Computed values

r2SCAN predicts that interstitial Au in rhombohedral YOF [R-3m] (remark: the guest may have taken a host atom's site) has a shortest Au–F separation, defect charge -1 of 2.61 Å.